underdense amorphous InGaZnO4 of density 5.24 g/cm³, O atom (bonded to 3 In at 2.09 to 2.14 Å), defect-free, quenched sample 5 by LAK on r2SCAN geometries (remark: such values missed their lab check; a learned potential made the glass) -> C_Q(¹⁷O) 5.76 MHz